Formula & Space group & Functional & Remark & Mean distance from the Te site to its first shell of neighbours [Å] \\
\hline
SeTe & C2/m & r2SCAN+D3(BJ) & - & 2.828 \\
KH₂PO₃Te & Cm & r2SCAN meta-GGA & - & 2.370 \\
WSnTe₄ & Cm & r2SCAN+rVV10 & doubtful: the result may have an error that comes from the set-up or the analysis & 2.830 \\
NaHgTe & C2/m & DFT (PBEsol) & - & 2.693 \\